First-principles data

- Mg5ZnO6 [P4/mmm], at 1.5 GPa: HSE calculated minimum direct band gap 5.616 eV